We ran r2SCAN on HSE06 geometries on a Cu-on-Ga substitution (CuGa) in wurtzite GaN (charge +1, spin 3/2, about C3v symmetry, nucleus: Ga with 4 N at 1.93 to 1.97 Å, 3.2 Å from the atom with the most spin, mean of 9 alike) (remark: the isotropic part lacks core polarization; in a test radical the isotropic part was over 25% off the all-electron value) and found that its isotropic hf interaction constant a of ⁶⁹Ga is -23.1 MHz and its b(⁶⁹Ga) (axial hf term, A∥ = a + 2b) is 1.18 MHz.